First-principles data

rev-vdW-DF2 predicts that *CH3N(CH3)CH2CHN(CH3)CH3 → *CH3N(CH3)CHCH2 + *N(CH3)2 on the Al-terminated (100) facet of NiAl has a carbon-nitrogen distance in the activated complex (bond being broken) of 2.22 angstrom, an abs(ν_imag) at the TS, rigid slab of 245 cm-1, a net Bader charge on the adsorbate in the activated complex of -1.14 e and a ZPE correction to the forward barrier of -0.13 eV.